First-principles data

r²SCAN+D3(BJ)-ATM predicts that PdK2F3Cl in No. 38 has a theoretical band gap of 1.67 eV. vdW-DF-C09 predicts that titanium hafnium tungsten carbide (TiHfWC3) in No. 44 has a theoretical band gap of 0.00 eV. PBEsol+D3(BJ) predicts that sodium calcium lead chloride (Na2CaPbCl6) in No. 146 has a theoretical band gap of 4.27 eV. LDA gives Hf3Se4Te2 in No. 12 a theoretical band gap of 0.00 eV. HSEsol predicts that Ti2NiPdGa2 intermetallic in No. 187 (P = 12 GPa) has a theoretical band gap of 0.00 eV. HSE06 gives strontium aluminum telluride (SrAl2Te4) in No. 97 a theoretical band gap of 2.19 eV. HSE06 predicts that Ta5Co intermetallic in No. 123 has a theoretical band gap of 0.00 eV. HSE06 gives hafnium niobium carbide (Hf3NbC4) in No. 123 a theoretical band gap of 0.00 eV. DD-r²SCANH predicts that ScIn3GaN5 in R3m has a theoretical band gap of 1.59 eV. HSEsol predicts that RuPd in P4/nmm has a theoretical band gap of 0.00 eV. HSE03 predicts that Al2BAs3 in Imm2 (+1% biaxial strain in the (100) plane) has a theoretical band gap of 1.23 eV. LDA+SOC predicts that AuSnAs in P3m1 has a theoretical band gap of 0.00 eV. DSH gives CaSc2ZrO6 in R-3 a theoretical band gap of 7.87 eV. HSE03 predicts that ordered Sn0.625Si0.375 in No. 215 has a theoretical band gap of 0.25 eV. HSE06 predicts that NaMgAs in P-6m2 has a theoretical band gap of 0.44 eV. CAM-B3LYP+SOC gives potassium lanthanum titanium oxide (KLaTi2O6) in No. 12 ([010] axis strained by +2%, remaining dimensions unchanged) a theoretical band gap of 8.25 eV. MVS predicts that HgAu2Cl2Br2 in No. 5 (in the Ag2HgCl2Br2 lattice) has a theoretical band gap of 2.01 eV. HSE06 predicts that radium magnesium sulfide (RaMg2S3) in No. 71 has a theoretical band gap of 3.16 eV. PBEsol gives titanium tungsten carbide (TiWC) in No. 31 a theoretical band gap of 0.00 eV. HSE06 predicts that Lu2HfO5 in C2/c has a theoretical band gap of 6.20 eV. GW (G0W0 from HSE06) predicts that half-Heusler PtTiGe in No. 216 (P = 6 GPa) has a theoretical band gap of 1.49 eV. HSE06 predicts that PtPdTe4 in P21/c has a theoretical band gap of 0.00 eV. HSE06 gives Sc4InGaC2 in P-6m2 a theoretical band gap of 0.00 eV. WC gives BaSrAg2Ga2 intermetallic in No. 164 a theoretical band gap of 0.00 eV.